First-principles data

| Compound | Theory | Result |
|---|---|---|
| SrSi/Si (100) Schottky contact | r2SCAN | interface energy E_int 0.560 J/m^2 |
| tetragonal Cr5B3 (101)/cubic NiAl (110) stack | r²SCAN+rVV10 | work of separation 4.11 J/m^2; shortest distance across the interface 1.99 angstrom; Φ(Cr5B3) − Φ(NiAl) -0.0925 eV |